Calculated properties

At the r²SCAN level, CoZnIn (Pmmm) shows an elastic constant (C44) of 35.8 GPa, an elastic constant (C55) of 63.2 GPa and an elastic constant (C66) of 45.6 GPa.